HSE06@PBE gives a (110) slab of zinc-blende GaN [#216] (8.0 Å film) an ionisation energy of 6.60 eV. In experiments on GaN (P63mc), the ionisation energy is 7.5 eV (p-type; sum of electron affinity and band gap).

PBE+D3(BJ) gives a (11$\bar{2}$0) slab of ordered Cd$_{0.5}$Zn$_{0.5}$S [#160] (4.0 Å film) an ionisation energy of 6.09 eV.

PBEsol gives the (11-20) surface of Al2CO [P-6m2] (8.6 Å film) an electron affinity of 2.92 eV.

r2SCAN predicts that a (10$\bar{1}$0) slab of RuNi [#166] (6.0 Å film) (remark: doubtful: it includes the strain energy of another functional's geometry) has a surface energy γ of 2.74 J m-2.

r2SCAN gives a (010) slab of Ag$_3$In$_2$BiO$_6$ [#12] (15.3 Å film) an ionisation energy of 5.12 eV.

PBEsol gives the (111) surface of Co3Au [Pm-3m] (8.4 Å film) a maximum local spin moment of 1.790 μB.

LDA gives a thin film exposing the (001) face of Al (about 10 Å thick) a vacuum work function of 4.42 eV.

PBEsol gives a neutral Ru vacancy in Y2Ru3Co [R-3m] (24-atom cell) a mean radial displacement of the defect's first coordination shell (positive outward) of 0.000 Å and a largest displacement of a host atom of 0.075 Å.

PBEsol gives ordered Ga$_{1.5}$Al$_{0.5}$O$_3$ [#146] a compression modulus of 225 GPa.

vdW-DF-cx predicts that a (10$\bar{1}$0) slab of AlN (10.8 Å film) has an electron affinity of 2.96 eV. When AlN (P63mc) is measured, the electron affinity is 1.9 eV.

PBE gives BaTiO3 [C2221] an a-axis length of 5.822 Å, a unit-cell parameter b of 9.976 Å and a unit-cell parameter c of 14.10 Å.

PET-OMat-S (machine-learned potential) gives a neutral Vac$_{As}$ center (next to 3 Al and 1 Ga) in ordered Ga$_{0.2}$Al$_{0.8}$As [#44] (30-atom cell, from the pure elements) an E$_{form}$ of 3.53 eV.